orthorhombic ThNbC2 (Pnma); r²SCAN; volume: 15 Å³ per atom
orthorhombic GaAl3Sb4 (Pmn21); r²SCAN+rVV10; shear modulus: 32 GPa; Young's modulus: 81 GPa
orthorhombic B2AsP (Cmmm); r²SCAN+rVV10; density: 3.99 g/cm³; energy above competing phases: 161 meV/atom; cohesive energy: 4.95 eV/atom
Zr4N5 (Cmcm); r²SCAN; formation energy: -1.8 eV per atom